r2SCAN gives a neutral Pt vacancy in Sc3Ru2Pt in P-3m1 (36-atom cell, from the pure elements) an energy of formation of 3.79 eV.

mBEEF gives Sn(Sb) in Ba3Sb2P in #189 (8.33% Sn) a total spin magnetic moment of the cell of 0.998 μB and a maximum site-projected spin moment of 0.237 μB.